DFT results

r2SCAN shifted to the HSE06 gap run on IK5O6 in C2/m finished: refractive index at 589 nm (at 5° from a) = 1.68, refractive index at 589 nm (along b) = 1.69, refractive index at 589 nm (nearly perpendicular to the ab plane) = 1.70
DFT-r2SCAN run on V12Zn3Ge in Pmmm finished: mean Bader charge (V) = 0.39 e, mean Bader charge (Zn) = -1.09 e, mean Bader charge (Ge) = -1.45 e
r2SCAN+rVV10 run on Rb2OsO3 in P63/m finished: sizes of spin moments (with spin-orbit coupling, Os) = 0.68 μB, sizes of spin moments (with spin-orbit coupling, O) = 0.18 μB
DFT-r2SCAN run on Sr5Ca2Sn3N2 in Cmmm finished: energy of formation = -0.8 eV/atom
DFT-r2SCAN run on Au3La2Sn6 in Cmcm finished: mean Bader basin volume (La) = 23.4 Å³, mean Bader basin volume (Au) = 24.9 Å³, mean Bader basin volume (Sn) = 26.9 Å³
DFT-r2SCAN run on GeHfNb in I4/mmm finished: states at the Fermi level per eV per atom of its element (Hf 5d) = 0.48, states at the Fermi level per eV per atom of its element (Nb 4d) = 0.59, states at the Fermi level per eV per atom of its element (Ge 4s) = 0.007, states at the Fermi level per eV per atom of its element (Ge 4p) = 0.12
DFT-r2SCAN run on NbVAu in Fmm2 finished: net moment = 0.0 μB/atom
DFT-r2SCAN run on AlSc3Zn2 in Cmmm finished: width of hyperbolic range = 0.00 eV, mean interband ε2 from 800 to 2500 nm = 15